Simulation summary

Compound; Theory; Remark; Result
F-43m ZnTe(110) on P41212 SiO2(100); r²SCAN+rVV10 with HSE06 band edges; -; "band offset VBM(ZnTe) − VBM(SiO2) 3.06 eV; band offset CBM(ZnTe) − CBM(SiO2) -2.46 eV"
film of BeS(110) [F-43m] on SiO2(101) [I-42d], fit 3; r²SCAN+rVV10 with HSE06 band edges; -; "band offset VBM(BeS) − VBM(SiO2) 2.08 eV; band offset CBM(BeS) − CBM(SiO2) -1.66 eV"
film of InSe(0001) [P6_3/mmc] on K2PdCl4(100) [P4/mmm]; r²SCAN+rVV10 with HSE06 band edges; -; "band offset VBM(InSe) − VBM(K2PdCl4) 0.454 eV; band offset CBM(InSe) − CBM(K2PdCl4) -1.47 eV"
film of SrO(100) [Fm-3m] on PbTi3O7(100) [P2_1/m]; r²SCAN+rVV10 with HSE06 band edges; -; "band offset VBM(SrO) − VBM(PbTi3O7) -0.191 eV; band offset CBM(SrO) − CBM(PbTi3O7) 1.30 eV"
film of Al4C3(0001) [R-3m] on Al5C3N(0001) [P6_3/mmc]; r²SCAN+rVV10 with HSE06 band edges; -; "band offset VBM(Al4C3) − VBM(Al5C3N) 0.186 eV; band offset CBM(Al4C3) − CBM(Al5C3N) 0.0284 eV"
film of BiOCl(001) [P4/nmm] on NdSF(001) [P4/nmm]; r²SCAN+rVV10 with HSE06 band edges; 4f levels left out; "band offset VBM(BiOCl) − VBM(NdSF) -1.66 eV; band offset CBM(BiOCl) − CBM(NdSF) -0.351 eV"
Fm-3m MgS(100) on R-3c Ga2O3(01-12); r²SCAN+rVV10 with HSE06 band edges; -; "band offset VBM(MgS) − VBM(Ga2O3) 1.63 eV; band offset CBM(MgS) − CBM(Ga2O3) 0.829 eV"
film of La2O2S(0001) [P-3m1] on SrGd2O4(001) [Pnma]; r²SCAN+rVV10 with HSE06 band edges; 4f levels left out; "band offset VBM(La2O2S) − VBM(SrGd2O4) 0.811 eV; band offset CBM(La2O2S) − CBM(SrGd2O4) -0.194 eV"